Computed values

[r²SCAN+U] huntite-type neodymium ferroborate (remark: 4f levels left out; 4f moments left out): linear pressure coefficient of Eg = 17.1 meV/GPa, calculated ∂Eg/∂(ln V) = -2.90 eV, calculated hydrostatic deformation potential of the lowest direct gap (dE/d ln V) = -2.98 eV, logarithmic volume derivative of the magnetic moment = 0.04, bulk modulus B = 169 GPa